Simulation summary

intermetallic Mg5AgZn2 (#140) by N12 → enthalpy of formation -0.02 eV per atom
B2CNiRhY(100) (#119), film thickness 7.2 Å by LDA → average DOS within approximately ±0.2 eV of the Fermi level 0.342 states/eV per atom
Rb2CaMgSb2 (P-4m2), neutral Mg-on-Ca antisite, 24-atom cell, from the pure elements by GGA-PBEsol → formation energy E_f 0.75 eV
CaINSr (#166) by PBEsol+D3(BJ) → theoretical direct gap E_g,dir 2.222 eV
AsGa3P2(100) (#12), film thickness 11.8 Å by r2SCAN+rVV10 → ionization potential 4.85 eV
C2SbSc3 (#194), Nb_Sc (3-fold site), sublattice concentration 1/18 by HSE (remark: doubtful: the cells may differ in a second way, such as a distortion that only some of them made, so their differences needn't come from the stated change) → average DOS within approximately ±0.4 eV of the Fermi level 0.253 states/eV per atom
AsCuSSi(11-20) (#160), film thickness 7.5 Å by GGA-PBEsol → ionization potential 5.20 eV
intermetallic LaPdSn2(100) (#63), film thickness 11.2 Å by HSE → WF 3.75 eV
Ge2La2NSc2 (#139), neutral Ge_Sc, 35-atom simulation cell by r²SCAN → average DOS within approximately ±0.4 eV of the Fermi level 0.553 states/eV per atom
intermetallic FePt3Ga(100) (#15), film thickness 6.5 Å by r2SCAN+rVV10 (remark: doubtful) → spin polarization near E_F -11.97 %
titanium vanadium platinum silicide (TiVPt3Si5) (#156), Ag_Pt (site 3 of 3), sublattice concentration 1/9 by PET-OMat-S (machine-learned potential) → substitutional energy 2.57 eV
Mg2ZnTe3 (Cc), (010) surface, 6.7 Å film by LDA (remark: doubtful: it includes the strain energy of another functional's geometry) → γ_surf 0.47 J/m2
zirconium platinum germanide (Zr2PtGe) (#11), (010) facet, film thickness 5.9 Å by HISS+SOC → theoretical band-gap energy 0.00 eV
barium copper oxide (BaCu2O4) (#88), neutral Va_O, supercell size: 28 atoms, reference: pure elements by r²SCAN → formation energy E_f 1.75 eV
LaYP2 (P4/mmm), Gd substituting for Y, 1 in 8 by GGA-PBEsol → cell parameter a 4.108 Å, lattice constant c 5.797 Å, average distance from the dopant site to its 6 nearest neighbors 2.910 Å, lattice volume change on a per-atom basis 0.172 %
ScNb2O6 (P21/c), (001) surface, 8.5 Å film by HSE → average DOS within approximately ±0.2 eV of the Fermi level 0.122 states/eV per atom
intermetallic TaMn4Ga (#216) by r²SCAN → cell parameter a 6.712 Å
GaIn5P5Sb (#25), neutral Va_In (site 2 of 5), supercell size: 24 atoms, reference: pure elements by LDA (remark: doubtful: it includes the strain energy of another functional's geometry) → formation energy E_f 2.56 eV
intermetallic LaZn2Al2 (#139), neutral La_i, 25-atom simulation cell by GGA-PBEsol → average DOS within approximately ±0.4 eV of the Fermi level 0.391 states/eV per atom
strontium scandium tantalum oxide (Sr3ScTa2O9) (#164) by r²SCAN → average DOS within approximately ±0.4 eV of the Fermi level 0.189 states/eV per atom
GeLaO5Sc (#15), Y_La, sublattice concentration 1/4 by r²SCAN → substitutional energy 0.22 eV
intermetallic MoPt4(100) (#87), film thickness 6.2 Å by r²SCAN → mean distance to the closest neighbouring atom 2.639 Å, z_max − z_min of the slab's atomic positions 5.242 Å, shortest nearest-neighbor distance 2.612 Å
intermetallic ScHf2Cu9 (#12) by HSE → average DOS within approximately ±0.4 eV of the Fermi level 0.598 states/eV per atom
ordered Ga0.25Al0.75P0.25As0.75 (#38), Ge_As (next to 4 Al), sublattice concentration 1/18 by GGA-PBEsol (remark: doubtful: it relaxed to a cell whose proportions differ from the given one's by over 8%) → substitutional energy 1.88 eV
Mg2PtGaO6 (R3), Si substituting for Ga, 1 in 4 by OFR2 (remark: doubtful: it includes the strain energy of another functional's geometry) → substitutional energy -2.75 eV
intermetallic Ru5Rh(10-10) (#155), film thickness 6.7 Å by vdW-DF-C09 → WF 4.44 eV
ordered MgAl1.5Ga0.5S2Se2 (#1) by PET-OMAD-S (machine-learned potential) → enthalpy of formation -1.01 eV per atom
C4NNb5 (#166), O_N, sublattice concentration 1/4 by HSE (remark: doubtful) → substitutional energy -1.68 eV
Mn5Ir (P-62m), (10-10) surface, 11.3 Å film by MACE-MPA-0 (machine-learned potential) → γ_surf 2.57 J/m2
yttrium manganese selenide (Y2MnSe4) (#141), S_Se, sublattice concentration 1/16 by GGA-PBEsol → total spin magnetic moment of the cell 20 μB, maximum site-projected spin moment 4.256 μB
AsBaO6Sb (#149), neutral As_i, supercell size: 27 atoms, reference: pure elements by r²SCAN → formation energy E_f 4.35 eV
intermetallic TiPd6Bi (#123), neutral Va_Ti, supercell size: 32 atoms, reference: pure elements by PET-OMAD-S (machine-learned potential) → formation energy E_f 3.57 eV